1. Cd2Pa2O7 in Fd-3m, cubic: r2SCAN+rVV10 energy of formation -2.77 eV per atom
2. ordered K0.75Li0.25Si in P213, cubic: HSE06 hybrid DFT energy of formation -0.08 eV per atom
3. SrLaPd2 in Pmmn, orthorhombic: r2SCAN meta-GGA energy of formation -0.74 eV per atom
4. KNi2Al2Ge2SbO12 in P-1, triclinic: r2SCAN+U energy of formation -2.15 eV per atom
5. Th2Rh12As7 in P-3, trigonal: r2SCAN meta-GGA energy of formation -0.76 eV per atom
6. Zr2WSi2 in P4/mbm: r2SCAN meta-GGA energy of formation -0.77 eV per atom
7. V3F14 in P21/c, monoclinic: r2SCAN+rVV10 energy of formation -3.00 eV per atom
8. Sr3Ni6As2P4 in Immm, orthorhombic: r2SCAN meta-GGA energy of formation -0.83 eV per atom